Calculated properties

* HfIn<sub>2</sub>S<sub>3</sub> (space group P2<sub>1</sub>/m): r2SCAN+rVV10 bulk modulus 27 GPa
* C5H7ON3S·3H2O (space group P-1): HSE06 theoretical band gap 4.2 eV
* Ti3NbAl2C2 (space group P3m1): LDA magnetic moment 0.0 μB per atom
* CdPd (space group Pm-3m): r2SCAN with the RPA's correction mean energy of a set of vacancies with the RPA's correction 1.21 eV